Q: What does r2SCAN+SOC give for ordered Cs0.5Na0.5SnBr3 (R3)?
A: The magnitude of the valence-band spin splitting is 5 meV, the valence-band spin-splitting coefficient α is 0.25 eV Å, the conduction-electron spin splitting is 360 meV and the spin-splitting strength α in the conduction band is 1.7 eV Å.

Task: estimate the r2SCAN result for Mg2Co5GaB2 (P4/mbm).
Answer: cobalt 3d density of states at the Fermi energy per eV per cobalt atom 0.60, gallium 4s density of states at the Fermi energy per eV per gallium atom 0.011, gallium 4p density of states at the Fermi energy per eV per gallium atom 0.18 and boron 2p density of states at the Fermi energy per eV per boron atom 0.16

Q: What does r2SCAN give for CaMg3Ag4 (P4/mmm)?
A: The bulk modulus K is 59 GPa.

Task: estimate the r2SCAN result for FeRh12Pt3 (P4/mmm).
Answer: mean atomic volume 13.9 Å3/atom